Simulation summary

Within SevenNet-0 (machine-learned potential), RhCu$_{3}$Al$_{8}$ (C2) is found to have a K$_{0}$ of 94 GPa.